Calculated properties

compound & symmetry & system & functional & remark & result \\
\hline
ordered GaP0.8Sb0.2 & No. 119 & - & DFT-LDA & - & calculated smallest direct gap 0.599 eV \\
TaMo2N & C2/m & on the lattice of TaV2N & DFT (PBEsol) & without LO-TO splitting & highest zone-center phonon 850 cm-1 \\
ZrTe2S6 & C2/m & -2% biaxial strain in the (001) plane & rVV10 & - & energy relative to the unstrained cell 4.672 meV/atom; mean in-plane stress, positive in tension -1.565 GPa \\
Al3InPAs3 & No. 25 & - & DFT (r2SCAN) & - & longest distance from As to its first shell of neighbours 2.604 Å \\